CHFCl⁻ formation by electron attachment to gas-phase CHFCl2 with loss of a neutral chlorine atom by CCSD(T)//ωB97X-D3(BJ) (remark: not checked against measurements) → 0 K thermochemical threshold energy 2.26 eV
gas-phase dissociative ionization e⁻ + 4-NCC6H4NH2 → C7H5N2⁺ (SMILES N#Cc1ccc([NH])cc1) + H + 2 e⁻, parent molecule: 4-aminobenzonitrile by B2GP-PLYP-D3(BJ)//ωB97X-D3(BJ) (remark: this method's mean absolute error is over its lab check's limit) → 0 K thermochemical threshold energy 12.42 eV